Calculated properties

Task: estimate the rev-vdW-DF2 result for the reaction Mo(acac)* → Mo(CH3C(O)CHC(CH2)O)* + H* on Mo(111) (acac: acetylacetonate) (remark: this method puts whole depositions too far uphill).
Answer: reaction energy with each species adsorbed separately -0.58 eV

Task: estimate the ωB97X-D3(BJ) result for gaseous ZrHF2⁺ (singlet, cation of: difluorohydridozirconium).
Answer: E_ZPE 0.279 eV

Task: estimate the HSE06-D3(BJ)//r2SCAN+rVV10 result for the reaction O-H* + HfCp(NMe2)3 → O-Hf(C5H5)(NMe2)2* + HNMe2 (HfCp(NMe2)3 = (cyclopentadienyl)tris(dimethylamido)hafnium) on NH₂/OH/NH-terminated amorphous Si₂N₂O (1.7, 3.4 and 3.4 groups/nm², respectively) (slab cell with a surface area of 1.18 nm²) (remark: not checked against measurements; its edge-sharing tetrahedra may be unusually reactive; one patch of a glass that a learned potential made; the slab has a lower form).
Answer: ΔE_rxn (separated reactants → adsorbed products) -1.98 eV, reaction energy to the fully separated products, referenced to the separated reactants -1.71 eV and byproduct desorption energy, E_des 0.28 eV

Task: estimate the one-shot HSE06 on r2SCAN+rVV10 orbitals and geometries result for a vacuum-separated ZrO₂ (1̄01) slab containing 8 cation layers and constructed from the monoclinic structure (space group P21/c) (2 H₂O adsorbed on each surface per 35 Å² cell) (remark: not checked against measurements; sensitive to the arrangement of H; the k-mesh can miss a band edge).
Answer: bulk-referenced electron affinity (average of the two surfaces) 2.00 eV

Task: estimate the HSE06 on r2SCAN geometries result for the coherent twin boundary with (111) as the twin plane in aluminium antimonide in F4̄3m (rotational twin, 3% out-of-plane tensile strain, constant-stress energetics (work against the stress included)).
Answer: fault-induced potential step ΔV (electron potential energy), crossing towards the cation face 0.002 eV

Q: What does r2SCAN with HSE06 band edges give for a Cu interstitial defect in cubic strontium titanium trioxide in Pm3̄m (at the chemical-potential limit giving the lowest formation energy, Δμ(Cu) = 0 eV (elemental reference)) (remark: a lower state may be missing; not checked against measurements)?
A: The E_form at the VBM (q = +3) is -2.24 eV, the E_form at the VBM (q = +2) is -1.00 eV, the E_form at the VBM (q = +1) is 1.28 eV and the midgap formation energy is 2.33 eV.

Q: What does ωB97M-V without VV10//ωB97X-D3(BJ) give for gaseous AlH2(nBu) (name: butyldihydridoaluminium) (remark: not checked against measurements)?
A: The orientationally averaged static electronic polarizability is 11.9 Å3.

Q: What does HSE06 on r2SCAN geometries give for a Ga atom (bonded to 4 O at 1.83 to 1.90 Å) (the lower in coupling of 2 such) in amorphous In-Ga-Zn oxide (In:Ga:Zn = 2:1:1) (defect-free, quenched sample 7) (remark: such values missed their lab check; a learned potential made the glass)?
A: The ⁷¹Ga C_Q is 19.1 MHz.

Task: estimate the PBEsol on rescaled r2SCAN geometries result for an unsupported (001) film with a thickness of 1.02 nm, made of titanium monoaluminide in P4/mmm (orientation relative to the four-atom cell axes, 5 atomic planes with aluminum as the outermost plane on each side).
Answer: DOS at E_F 1.01 states/(eV atom)

Q: What does ωB97M-V//r2SCAN+rVV10 give for PH₃ adsorbed on the clean α-MoO₃(010) surface (adsorbed as the whole molecule, 0.77 per square nanometre) (remark: not checked against measurements)?
A: The E_ads (negative for stable adsorption) is -0.79 eV.

Task: estimate the r2SCAN+rVV10//rev-vdW-DF2 result for CH₂CNC adsorbed on Ru(0001) with a precoverage of 7.9 CH nm⁻² (lateral cell area: 1.02 nm²) (remark: the same calculation in rev-vdW-DF2 missed its lab check on clean surfaces; the layer rearranges into a lower form than its reference).
Answer: formation energy relative to CH₄(g), NH₃(g) and H₂(g) 4.51 eV and coverage-induced change in adsorption energy from the clean surface (positive if weaker) 0.37 eV

Q: What does HSE06 hybrid DFT give for migration of the Cu_Ca–V_Ca pair in calcium difluoride in Fm3̄m (path: the lowest for long-range travel, charge -2) (remark: a rival form or path lies close; not checked against measurements)?
A: The volume of migration, defined as +∂E_m/∂p is 11.8 Å3.

Q: What does DFT (PBEsol) give for Zn-Hf co-doped wurtzite GaN with 25% Zn and 25% Hf on the cation sites (relaxed lattice parameters and positions (zero stress), one Ga₂₄Zn₁₂Hf₁₂N₄₈ SQS, no configurational averaging) (remark: not checked against measurements)?
A: The open-circuit longitudinal sound velocity along the c axis is 5.63 km/s.

Task: estimate the r2SCAN+rVV10 result for the (011) surface of ferroelectric orthorhombic Hf₀.₅Zr₀.₅O₂ (Pca2_1) (polar axis c, bare, lowest termination found, mean of both sides, with O²⁻ added on the polarization's positive face and O²⁻ taken off on its negative one) (remark: not checked against measurements).
Answer: surface energy 1.89 J/m²

Q: What does r2SCAN with semicore states give for an O atom (bonded to 3 In and 1 Zn at 2.05 to 2.51 Å) in a-InGaZnO (In:Ga:Zn = 1:1:2) (quenched sample no. 1, free of defects) (remark: such values missed their lab check; a learned potential made the glass)?
A: The ¹⁷O quadrupole coupling C_Q (eQV_zz/h) is 3.33 MHz.

Q: What does r2SCAN meta-GGA give for oxygen trapped by the silicon vacancy in rhodium monosilicide in Pnma (remark: not checked against measurements)?
A: The log₁₀(N_vac/N_host) for a trapped O fraction of 0.5 at T = 100 °C is -24.6, the log₁₀(N_vac/N_host) for a trapped O fraction of 0.5 at T = 400 °C is -13.8 and the log₁₀(N_vac/N_host) for a trapped O fraction of 0.5 at T = 800 °C is -8.8.